Calculations on Ag<sub>2</sub>Ba<sub>8</sub>Ge [Cm] with r2SCAN meta-GGA yield a volume of 49.2 Å³ per atom.
With r2SCAN meta-GGA, we obtain for AlPdY<sub>4</sub> [C2/c] a volume of 27.4 Å³ per atom.